Simulation summary

Compound, Space group, System, Functional, Result
β-gallium nitride, -, "neutral vacancy on the Ga sublattice (V_Ga), 32-site supercell, μ_N at the N-rich limit", PET-OMat-S (machine-learned potential), defect formation energy 6.20 eV
trigonal hafnium zirconium titanium nitride (HfZrTiN3), #156, "neutral C interstitial (C_i), 24-atom cell, chemical potentials of the pure elements", DFT (PBEsol), defect formation energy 4.10 eV
monoclinic SnNbS2Se2, #10, "N substitutional on S (N_S), substituted fraction x = 1/8", PBE+D3(BJ), ΔE_sub 1.29 eV
Pb5S4Se, R-3m, -, DFT (PBE), E_form -0.56 eV per atom